## amorphous InGaZnO4 (a-InGaZnO4), O atom (bonded to 1 In, 1 Ga and 1 Zn; 2.50 Å from the defect) at an O vacancy holding two H (charge 0; as two H on metals; the missing O was bonded to 2 In, 1 Ga and 1 Zn; nearest metals In at 2.1 Å, Zn at 2.2 Å, Ga at 2.3 Å, In at 2.6 Å and Zn at 3.0 Å)
LAK on r2SCAN geometries results
remark: such values missed their lab check; a learned potential made the glass
¹⁷O C_Q: 3.66 MHz